| compound | space group | case | method | specific surface energy [J/m2] |
|---|---|---|---|---|
| cubic intermetallic ScRhPtZn | F4̄3m | (110) face, 6.6 Å film | PET-MAD-S 1.6 (machine-learned potential) | 1.59 |